{"compound": "B1 AlP", "method": "PET-OMat-S (machine-learned potential)", "G_VRH [GPa]": 53.85, "VRH Young's modulus [GPa]": 136.0, "c11 [GPa]": 198.1, "c12 [GPa]": 44.37, "c44 [GPa]": 42.29, "ν (Hill average)": 0.263}
{"compound": "CaSn3Se4", "space_group": "Pm-3m", "method": "MACE-MPA-0+D3(BJ) (machine-learned potential)", "G_VRH [GPa]": 20.45, "VRH Young's modulus [GPa]": 54.46, "c11 [GPa]": 120.1, "c12 [GPa]": 20.91, "c44 [GPa]": 10.19}